Computed values

The (001) surface of ZrIr4Sn6 in I-42m (9.6 Å film) was studied in SOGGA (remark: doubtful: it includes the strain energy of another functional's geometry), where its surface energy γ equals 1.24 J m⁻². IrZrScMg(110) in F-43m (14.1 Å thin film) was studied in vdW-DF2 (remark: doubtful: it includes the strain energy of another functional's geometry), where its surface energy γ equals 0.68 J m⁻². Within r2SCAN, Ga substituting for Cd in Pb3CdSSe3 in P1 (1 in 4) (remark: doubtful: a label or description may not fit the structure that was computed) is found to have a mean dopant–neighbour distance over the 6 closest atoms of 2.883 Å. The neutral V_As defect (next to 4 Al) in Al3InAs3Sb in Pm (32-site supercell) was studied in WC (remark: doubtful: the moment doesn't fit the electron count, so bands are partly filled on this k-mesh), where its net μ_spin per cell equals 0.776 μB and its max. atomic spin moment ms equals 0.191 μB. A sheet of LiCN4H2O in P-1 (1 layer) was studied in r2SCAN+D3(BJ), where its computed VBM–CBM gap equals 4.59 eV. Mg2RuGa3 in R-3m was studied in optB88-vdW, where its electronic density of states near the Fermi level (within about 0.4 eV) equals 0.409 states/eV per atom. The (110) surface of Ra2LuMoO6 in Fm-3m (8.9 Å film) was studied in r2SCAN+D3(BJ), where its WF equals 2.78 eV. Within r2SCAN, Rh3MnSc2(100) in Cmmm (8.7 Å thin film) is found to have a net magnetic moment μ of 0.77 Bohr magnetons per atom. The neutral V_Al defect in Al2SnO4 in Ama2 (relative to the pure elements, supercell of 42 atoms) was studied in rMS-RPBEl (remark: doubtful: it includes the strain energy of another functional's geometry), where its E_form equals 8.60 eV. In4AsSb3(010) in C2/m (6.2 Å thin film) was studied in r2SCAN+D3(BJ)-ATM (remark: doubtful), where its electronic density of states near the Fermi level (within about 0.2 eV) equals 0.527 states/eV per atom. The Sc_Pt defect in orthorhombic PtSi (1 of 16 replaced) was studied in PBEsol, where its substitution energy equals 0.55 eV. Within HSE06, the (10-10) surface of Pd5Sn in R32 (5.5 Å film) (remark: doubtful: it includes the strain energy of another functional's geometry) is found to have a surface energy γ of 1.49 J m⁻². AuLaS2 in R-3m was studied in r2SCAN, where its unit-cell edge length a equals 4.448 Å and its c-axis length equals 21.77 Å. Cu4PdMg5 in P4/mmm was studied in HSE06 (remark: doubtful: it includes the strain energy of another functional's geometry), where its enthalpy of formation equals -0.26 eV atom⁻¹. Within r2SCAN+D3(BJ)-ATM+SOC, the (110) surface of TiNbMoAl in P4mm (9.2 Å film) is found to have an electronic density of states near the Fermi level (within about 0.2 eV) of 0.778 states/eV per atom. Within WC, MnSrCs2Br6(10-10) in P-3m1 (20.0 Å thin film) is found to have a valence band maximum below the vacuum level of 4.88 eV. Within PBEsol, the neutral V_Fe defect in PdPt3Fe4 in P4/mmm (32-site supercell) is found to have an average displacement of first-nearest-neighbor atoms away from the defect site of -0.013 Å and a maximum change in position of a host atom of 0.046 Å. Bi substituting for Ru in 4H-BaRuO3 in P63/mmc (1 in 8) was studied in r2SCAN, where its electronic density of states near the Fermi level (within about 0.4 eV) equals 0.592 states/eV per atom. A neutral Au-on-Bi antisite in AuBiAs in P213 (24-atom cell) was studied in PBEsol, where its electronic density of states near the Fermi level (within about 0.4 eV) equals 0.453 states/eV per atom. Pd3In2As in Cmc21 was studied in PET-OMat-S (machine-learned potential) (remark: without LO-TO splitting), where its top zone-centre optical mode equals 228 cm^-1. Within HSE06, the neutral Si_i defect in GeSi13 in R3 (28-site supercell) is found to have a computed energy gap between occupied and unoccupied states of 0.043 eV. wurtzite MgS(11-20) (18.1 Å thin film) was studied in PBEsol, where its electron affinity (EA) equals 3.17 eV. Within HSE06, a neutral Y interstitial in La5YAs6 in C2/m (36-atom cell) is found to have an electronic density of states near the Fermi level (within about 0.4 eV) of 0.198 states/eV per atom. Within LDA, the neutral V_Al defect in AlNaSe2 in C2/m (relative to the pure elements, supercell of 32 atoms) (remark: doubtful: it includes the strain energy of another functional's geometry) is found to have an E_form of 4.70 eV.